Calculated properties

Task: estimate the SCAN result for MoReS4 [No. 187] (at 1.5 GPa).
Answer: mean density of states in a window of roughly ±0.2 eV centred on EF 0.454 states/eV per atom, spin polarisation in the vicinity of the Fermi level 42.67 % and highest spin moment of any atom 0.622 μ_B

Q: What does r2SCAN give for a sheet of NbS2 (+2% uniaxial strain in its plane, at right angles to a shortest lattice vector)?
A: The mean density of states in a window of roughly ±0.2 eV centred on EF is 0.636 states/eV per atom, the strain energy is 3.031 meV atom⁻¹ and the σ2D (uniaxial, tensile positive) is 1.646 N/m.

Q: What does MS-PBEl give for Ga3La3Ru2 [No. 12]?
A: The mean density of states in a window of roughly ±0.2 eV centred on EF is 0.610 states/eV per atom.

Q: What does TM give for CdI2-type vanadium ditelluride (+1% [0001] uniaxial strain)?
A: The mean density of states in a window of roughly ±0.2 eV centred on EF is 0.743 states/eV per atom, the average Fermi velocity is 2.330 10⁵ m/s, the spin polarisation in the vicinity of the Fermi level is 49.15 % and the highest spin moment of any atom is 1.170 μ_B.

Task: estimate the r2SCAN result for K2N2Cl [C2/m].
Answer: mean density of states in a window of roughly ±0.2 eV centred on EF 0.528 states/eV per atom

Task: estimate the rev-vdW-DF2 result for Ga2S2Se [R-3m] (on the lattice of Sc2S2Se).
Answer: mean density of states in a window of roughly ±0.2 eV centred on EF 0.272 states/eV per atom

Task: estimate the r2SCAN result for KNb2O6Y [No. 121] (lattice parameters set to KLaNb2O6 values).
Answer: mean density of states in a window of roughly ±0.2 eV centred on EF 0.390 states/eV per atom

Q: What does r2SCAN give for V8Zn [No. 139] (+0.5% [100] uniaxial strain) (remark: doubtful: the average over energy may be far from the value at the Fermi level itself, and can even change the other way)?
A: The mean density of states in a window of roughly ±0.2 eV centred on EF is 1.168 states/eV per atom.

Q: What does WC give for Ir8Ni [No. 139]?
A: The mean density of states in a window of roughly ±0.2 eV centred on EF is 1.109 states/eV per atom.

Task: estimate the r2SCAN result for HfMoWN3 [Imm2].
Answer: mean density of states in a window of roughly ±0.2 eV centred on EF 0.502 states/eV per atom

Task: estimate the HSE06 result for In4Sc [No. 11] (lattice parameters set to YIn4 values).
Answer: mean density of states in a window of roughly ±0.2 eV centred on EF 0.420 states/eV per atom

Task: estimate the GAM result for ordered Hf0.5Zr0.5Fe2 [No. 216] (-2% [001] uniaxial strain).
Answer: mean density of states in a window of roughly ±0.2 eV centred on EF 0.555 states/eV per atom, spin polarisation in the vicinity of the Fermi level -0.31 % and highest spin moment of any atom 2.194 μ_B

Task: estimate the PBEsol result for Pt2Al3 [P-3m1] (+2% uniaxial strain along [11-20]).
Answer: mean density of states in a window of roughly ±0.2 eV centred on EF 0.177 states/eV per atom, strain energy 3.696 meV atom⁻¹ and axial stress under uniaxial loading (tensile positive) 3.967 GPa

Task: estimate the AM05 result for Hg2PdTi [No. 123] (remark: not the ground state).
Answer: mean density of states in a window of roughly ±0.2 eV centred on EF 1.068 states/eV per atom, spin polarisation in the vicinity of the Fermi level 25.83 % and highest spin moment of any atom 1.075 μ_B

Q: What does WC give for Cu5NiZn2 [No. 47]?
A: The mean density of states in a window of roughly ±0.2 eV centred on EF is 0.375 states/eV per atom.

Q: What does r2SCAN give for AgCu6In [No. 187] (remark: doubtful)?
A: The mean density of states in a window of roughly ±0.2 eV centred on EF is 0.203 states/eV per atom.

Q: What does r2SCAN give for BPbTm3 [No. 221]?
A: The mean density of states in a window of roughly ±0.2 eV centred on EF is 2.102 states/eV per atom, the spin polarisation in the vicinity of the Fermi level is -84.19 % and the highest spin moment of any atom is 1.706 μ_B.

Q: What does WC give for C3La2V2 [No. 12] (lattice parameters set to La2Cr2C3 values)?
A: The mean density of states in a window of roughly ±0.2 eV centred on EF is 0.560 states/eV per atom.

Task: estimate the r2SCAN result for Ru4Ti3Zn [No. 166].
Answer: mean density of states in a window of roughly ±0.2 eV centred on EF 0.583 states/eV per atom

Task: estimate the AM05 result for CaRhF6 [R-3m].
Answer: mean density of states in a window of roughly ±0.2 eV centred on EF 0.776 states/eV per atom

Task: estimate the PBEsol result for LiNi5 [No. 155].
Answer: mean density of states in a window of roughly ±0.2 eV centred on EF 1.563 states/eV per atom, spin polarisation in the vicinity of the Fermi level -76.10 %, highest spin moment of any atom 0.598 μ_B and ΔE relative to P-62m -8.27 meV atom⁻¹

Task: estimate the LAK result for RuPt2PdSi4 [Pm].
Answer: mean density of states in a window of roughly ±0.2 eV centred on EF 0.232 states/eV per atom

Task: estimate the r2SCAN result for BaPd2Sb2Sc [No. 164].
Answer: mean density of states in a window of roughly ±0.2 eV centred on EF 0.380 states/eV per atom

Task: estimate the PBEsol result for Ru3V5 [No. 123] (under biaxial strain of +2.25% in the (001) plane, other dimensions fixed).
Answer: mean density of states in a window of roughly ±0.2 eV centred on EF 1.146 states/eV per atom, strain energy 22.80 meV atom⁻¹ and ⟨σ∥⟩ (tension positive) 12.09 GPa

Task: estimate the vdW-DF-cx result for GaRhZr [No. 189].
Answer: mean density of states in a window of roughly ±0.2 eV centred on EF 0.601 states/eV per atom

Task: estimate the HSE06 result for Rh5Ta [No. 65].
Answer: mean density of states in a window of roughly ±0.2 eV centred on EF 0.491 states/eV per atom

Q: What does optB88-vdW give for Nb5W [No. 65]?
A: The mean density of states in a window of roughly ±0.2 eV centred on EF is 1.281 states/eV per atom.

Task: estimate the MS-PBEl result for LaGe [Cmcm].
Answer: mean density of states in a window of roughly ±0.2 eV centred on EF 0.861 states/eV per atom and average Fermi velocity 3.149 10⁵ m/s

Task: estimate the LDA result for AlPd6Y2 [No. 12].
Answer: mean density of states in a window of roughly ±0.2 eV centred on EF 0.340 states/eV per atom

Q: What does BEEF-vdW give for InPt2Y2 [No. 71]?
A: The mean density of states in a window of roughly ±0.2 eV centred on EF is 0.618 states/eV per atom.

Task: estimate the LDA result for BaCu2MgP2 [No. 164] (under biaxial strain of +3% in the (10-10) plane, other dimensions fixed).
Answer: mean density of states in a window of roughly ±0.2 eV centred on EF 0.123 states/eV per atom

Q: What does MS-PBEl give for In4SbSe3 [No. 139] (under biaxial strain of -0.5% in the (001) plane)?
A: The mean density of states in a window of roughly ±0.2 eV centred on EF is 0.367 states/eV per atom.